{"formula": "CO2* decomposition into CO* and O* on ruthenium (0001) precovered with 9.8 CO nm⁻²", "case": "1.02 nm² cell", "xc": "r²SCAN+rVV10//rev-vdW-DF2", "remark": "the same calculation in rev-vdW-DF2 missed its lab check on clean surfaces' barriers; the barrier may be too high, as the path starts above the reactants' lowest state; any barrier to entering the layer is left out", "transition-state energy referenced to the vapour-phase reactant [eV]": 0.16}
{"formula": "the reaction HCOOH* → CHOH* + O* on Mo(110) precovered with 6.2 O per nm²", "case": "1.12 nm² cell", "xc": "rev-vdW-DF2", "remark": "this method missed its lab check on clean surfaces' barriers; the barrier may be too high, as the path starts above the reactants' lowest state; any barrier to entering the layer is left out", "transition-state energy referenced to the vapour-phase reactant [eV]": -0.85}